First-principles data

formula, space group, system, functional, remark, surface energy [J/m^2], measured
PtRu2(010) slab, Immm, 9.6 Å thick film, DFT-r2SCAN, -, 3.04, -
nickel(001) slab, Fm-3m, 8.7 Å thick film, CHGNet 0.3.0 (machine-learned potential), -, 1.96, Ni (Fm-3m): mean surface energy 2.28 J/m² (crystal-vapor)
AsNbPTa(010) slab, Imm2, 6.8 Å thick film, PET-OMat-S (machine-learned potential), -, 2.38, -
zinc-blende cuprous chloride(110) slab, -, 5.8 Å thick film, DFT-PBE, "doubtful: the cells may differ in a second way, such as a distortion that only some of them made, so their differences needn't come from the stated change", -0.08, -
GeO4Si(010) slab, Cmmm, 12.4 Å thick film, CHGNet 0.3.0+D3(BJ) (machine-learned potential), -, 1.15, -
HfZrO4, Pmmn, "(010) surface, 7.2 Å film", DFT-PBE, -, 0.91, -
PdSnTh(110) slab, F-43m, 11.9 Å thick film, PET-OMat-S (machine-learned potential), -, 1.21, -
MgAgAs-type AuScSn(110) slab, -, 11.5 Å thick film, DFT-PBE, -, 1.26, -
molybdenum mononitride(11-20) slab, P63/mmc, 5.7 Å thick film, AM05, doubtful: it includes the strain energy of another functional's geometry, 2.62, -
PbSb2O6-type calcium metaantimonate(11-20) slab, P-31m, 5.3 Å thick film, MACE-MPA-0 (machine-learned potential), -, 1.09, -
hcp Tc, P63/mmc, "(10-10) surface, 11.8 Å film", DFT-r2SCAN, doubtful: it includes the strain energy of another functional's geometry, 2.63, -
O6ScSr2V(100) slab, I4/m, 5.5 Å thick film, DFT-PBEsol, -, 0.86, -